| Compound | Theory | Remark | Result |
|---|---|---|---|
| CoSi on Si(110), with segregated Sn | r2SCAN with HSE06 band edges | this method failed its lab check | Schottky barrier height for electrons 0.58 eV; Schottky barrier height for holes 0.54 eV |
| Si (111)–Ca5Ag3 interface | r2SCAN with HSE06 band edges | this method failed its lab check | Schottky barrier height for electrons 0.44 eV; Schottky barrier height for holes 0.68 eV |
| InP (001)–NiAl interface | r2SCAN with HSE06 band edges | this method failed a lab check: a barrier's change between two contacts on one III–V crystal; this method failed a lab check: a barrier's change between two nitrides or other such compounds on Si or Ge | Schottky barrier height for electrons 0.37 eV; Schottky barrier height for holes 0.97 eV |
| β-Ga2O3 (100)–Ni2Ge interface | r2SCAN with HSE06 band edges | this method failed its lab check | Schottky barrier height for electrons 0.37 eV; Schottky barrier height for holes 3.82 eV |
| 4H-SiC (0001)–Pb interface | r2SCAN with HSE06 band edges | this method failed its lab check | Schottky barrier height for electrons 1.38 eV; Schottky barrier height for holes 1.75 eV |
| Pm-3n Mo3Ge(110) on P-4m2 InGaSb2(112) [zincblende (110)] | r2SCAN+rVV10 with HSE06 band edges | this method failed a lab check: a barrier's change between two metals on one substrate | Schottky barrier height for electrons -0.07 eV; Schottky barrier height for holes 0.18 eV |
| CaO/Ge7Sn | r2SCAN with hybrid band edges | a learned potential made the glass; this method failed its lab check | conduction band offset (CBO, CaO minus Ge7Sn) 2.473 eV; valence band offset (VBO, barrier for holes from Ge7Sn into CaO) 2.276 eV |
| Fd-3m LiGa(110) on P3m1 CuScS2(11-20) | r2SCAN+rVV10 with HSE06 band edges | this method failed a lab check: a barrier's change between two metals on one substrate | Schottky barrier height for electrons 0.44 eV; Schottky barrier height for holes 1.41 eV |